Simulation summary

| Formula | Space group | System | Functional | Remark | Result |
|---|---|---|---|---|---|
| extra Ni atom in low-density amorphous SiO2 | - | Fermi level at mid-gap | DFT-r2SCAN | not checked against measurements; the glass is a bond-switching model; a higher charge may be more stable | equilibrium charge state 1 e |
| SiC | P63mc | Al on Si's site at the Si core of the basal 90° Shockley partial, 4H polytype, Burgers vector 1/3⟨1-100⟩, line along ⟨11-20⟩, glide plane (0001), core structure: glide set, with the single-period reconstruction, one defect per 12.3 Å of line | HSE06 on r²SCAN geometries | not checked against measurements | most stable charge state at the dislocation core with the Fermi level at mid-gap -1 e; ground-state charge of the defect in bulk material away from the dislocation, EF at the middle of the band gap -1 e; core-site defect level (+1/-1) above bulk Ev 1.36 eV |
| AlN (aluminum nitride) | P6_3mc | substitutional Se on the N site at a pure-edge threading dislocation (b = a), Burgers vector 1/3⟨11-20⟩, line along [0001], glide plane (1-100), core structure: 4 ring, one defect per 10.0 Å of line | HSE06 on r²SCAN geometries | not checked against measurements | most stable charge state at the dislocation core with the Fermi level at mid-gap 1 e; ground-state charge of the defect in bulk material away from the dislocation, EF at the middle of the band gap 1 e; core-site defect level (+1/0) above bulk Ev 3.31 eV; Fermi level above the bulk VBM at which the defect in the bulk changes between charge states +1 and 0 5.23 eV |
| an extra Ni atom in organosilicate glass (SiCOH) with CH2 as a quarter of its bridges | - | Fermi level at mid-gap | DFT-r2SCAN | not checked against measurements; the glass is a bond-switching model | equilibrium charge state 0.00 e |
| GaN (gallium nitride) | P6_3mc | F_N at an (a+c)-type threading mixed dislocation, Burgers vector 1/3⟨11-23⟩, line along [0001], glide plane (1-100), lowest core structure found, one defect per 10.4 Å of line | HSE06 on r²SCAN geometries | not checked against measurements | most stable charge state at the dislocation core with the Fermi level at mid-gap 2 e; ground-state charge of the defect in bulk material away from the dislocation, EF at the middle of the band gap 2 e; core-site defect level (+2/0) above bulk Ev 1.79 eV; core-site defect level (0/-2) above bulk Ev 2.69 eV; Fermi level above the bulk VBM at which the defect in the bulk changes between charge states +2 and 0 2.68 eV |
| an extra Au atom in hydrogenated amorphous silicon nitride (SiN:H) with 20% H | - | Fermi level at mid-gap | PBEsol on r²SCAN geometries | not checked against measurements; the glass is a bond-switching model; no lower charge was tried; the guest binds to a flaw of the glass in some cells; this method may prefer other sites | equilibrium charge state 1 e |
| an extra Ag atom in amorphous SiOₓ with x = 1.5 | - | Fermi level at mid-gap | r²SCAN+rVV10 on r²SCAN geometries | not checked against measurements; the glass is a bond-switching model; charge or spin leaves the guest in some cells | equilibrium charge state 0.00 e |
| Zn atom inserted into amorphous SnO2 | - | Fermi level at mid-gap | HSE06 on r²SCAN geometries | not checked against measurements; a learned potential made the glass | equilibrium charge state 2 e |
| one excess Hf atom in hydrogenated a-SiN at 20 at.% H | - | Fermi level at mid-gap | DD-PBE0 on r²SCAN geometries | not checked against measurements; the glass is a bond-switching model; no lower charge was tried | equilibrium charge state 0.00 e |
| an extra Ge atom in amorphous Si2N2O | - | Fermi level at mid-gap | DFT-r2SCAN | not checked against measurements; a learned potential made the glass; no lower charge was tried; the guest binds to a flaw of the glass in some cells | equilibrium charge state 0.00 e |
| an extra Sr atom in hydrogenated amorphous silicon, with 10% H | - | Fermi level at mid-gap | DD-PBE0 on r²SCAN geometries | not checked against measurements; a learned potential made the glass; no lower charge was tried | equilibrium charge state 0.00 e |
| Ge atom inserted into amorphous Ta2O5 | - | Fermi level at mid-gap | HSE06 on r²SCAN geometries | not checked against measurements; a learned potential made the glass | equilibrium charge state 4 e |
| Ti atom inserted into amorphous LaAlO3 | - | Fermi level at mid-gap | DFT-r2SCAN | not checked against measurements; a learned potential made the glass | equilibrium charge state 4 e |
| a-SiOₓ with x = 1.75 and one extra Co atom | - | Fermi level at mid-gap | DFT-r2SCAN | not checked against measurements; the glass is a bond-switching model | equilibrium charge state 0.00 e |
| ZnTe (zinc telluride) | F-43m | Cd replacing Zn at a full screw dislocation, Burgers vector 1/2⟨110⟩, line along ⟨110⟩, lowest core structure found, one defect per 17.3 Å of line | HSE06 on r²SCAN geometries | not checked against measurements | most stable charge state at the dislocation core with the Fermi level at mid-gap 0.00 e; ground-state charge of the defect in bulk material away from the dislocation, EF at the middle of the band gap 0.00 e; core-site defect level (+2/0) above bulk Ev 0.25 eV |
| InP (indium phosphide) | F-43m | Bi_P substitutional defect at a 90° Shockley partial with P core, Burgers vector 1/6⟨112⟩, line along ⟨110⟩, glide plane (111), core structure: glide set, with the double-period reconstruction, one defect per 16.7 Å of line | HSE06 on r²SCAN geometries | not checked against measurements | most stable charge state at the dislocation core with the Fermi level at mid-gap 0.00 e; ground-state charge of the defect in bulk material away from the dislocation, EF at the middle of the band gap 0.00 e |